Computed values

Task: estimate the PET-MAD, on a structure that it relaxed and DFT didn't result for the (001) surface of Pd5PbP [P4/mmm].
Answer: ΔE_ads of H* (MLFF energy, MLFF-optimised geometry) -0.37 eV, ΔE_ads of S* (MLFF energy, MLFF-optimised geometry) -0.92 eV and hydrogen adsorption energy minus sulfur adsorption energy with structures relaxed and evaluated by a machine-learning potential 0.55 eV

Task: estimate the r2SCAN result for the (1 0 0) surface of orthorhombic CsNaPd4P4 [Amm2, orthorhombic].
Answer: surface energy σ 0.32 J/m2

Q: What does r²SCAN+rVV10 give for the (041) surface of Ca2InN [Cmcm]?
A: The surface energy σ is 0.96 J/m2.

Q: What does r2SCAN give for the (0001) surface of trigonal Zr2HgBiN [P3m1, trigonal]?
A: The surface energy σ is 0.13 J/m2.

Q: What does r2SCAN give for LiMgPtSn [F-43m]?
A: The net spin moment is 0.00 μ_B/atom.

Task: estimate the r²SCAN+rVV10 result for orthorhombic BaNH [Pnma, orthorhombic].
Answer: volume per atom 17.0 A^3/atom

Task: estimate the VASP (LAK) result for Al4AsSb3 on InAs at +0% strain, cation first (remark: positive if it keeps its carrier in the second material).
Answer: VBO -0.120 eV and conduction band offset (CBO) 0.729 eV

Task: estimate the HSE06 result for Ag2ZnCl4 [Fddd].
Answer: calculated smallest valence-to-conduction band separation at the same k-point 3.67 eV